Calculated properties

crystal & space group & case & theory & remark & result & experiment \\
\hline
tetragonal Ta$_2$Co intermetallic & I4/mcm, tetragonal & (101) facet, 3.8 Å thin film & PBEsol & - & work function Φ 4.21 eV & - \\
GaInSb2 & P3m1 & neutral In vacancy, 36-atom cell, from the pure elements & PBE+D3(BJ) & doubtful: it includes the strain energy of another functional's geometry & formation enthalpy 2.08 eV & - \\
cubic ordered Sn$_{0.75}$Si$_{0.25}$C & P$\bar{4}$3m, cubic & P$_{C}$, 1 of 16 replaced & optB88-vdW & - & calculated maximum gap around the Fermi energy 1.360 eV; calculated HOMO-LUMO gap 0.000 eV & - \\
hexagonal tantalum niobium nitride (TaNb$_2$N$_3$) & P$\bar{6}$2m, hexagonal & neutral V$_{Ta}$, 36-atom simulation cell, with respect to the elemental phases & PBEsol & - & formation enthalpy 3.86 eV & - \\
monoclinic TiSiN$_2$O & P2$_1$, monoclinic & - & LDA & - & direction-averaged optical dielectric constant 4.819; long-wavelength refractive index n$_∞$ averaged over polarisation directions 2.195 & - \\
tetragonal ordered In$_{0.2}$Ga$_{0.8}$As & I$\bar{4}$, tetragonal & (100) facet, 4.6 Å thin film & LDA & doubtful: it includes the strain energy of another functional's geometry & γ$_{surf}$ 1.16 J m⁻² & - \\
monoclinic ordered Ga$_{0.875}$Al$_{0.125}$As & Cm, monoclinic & neutral V$_{Ga}$ (site 1 of 5), 32-atom simulation cell, with respect to the elemental phases & LDA & doubtful: it includes the strain energy of another functional's geometry & formation enthalpy 3.59 eV & - \\
bcc Mo & - & W$_{Mo}$, 12.5% W doping & r2SCAN+rVV10 & - & DOS within ~0.4 eV of E$_F$ 0.573 states/eV per atom & - \\
SrC2-II & C2/c & - & HSE06@PBE & - & calculated maximum gap around the Fermi energy 3.433 eV; calculated HOMO-LUMO gap 3.433 eV & - \\
wurtzite MgTe & P63mc & Ga substituting for Mg, 12.5% Ga & PBEsol & - & calculated maximum gap around the Fermi energy 0.912 eV; calculated HOMO-LUMO gap 0.000 eV & undoped MgTe (β, wurtzite, P63mc): band gap 3.49 eV (direct) \\
orthorhombic CrAlO$_2$Cl$_2$ & Pmm2, orthorhombic & - & LDA & - & maximum site-projected spin moment 3.033 Bohr magnetons & - \\
Na2PtH6 & Fm-3m & (111) surface, 12.5 Å film & PBE0@PBE & - & calculated minimum direct band gap 5.587 eV & - \\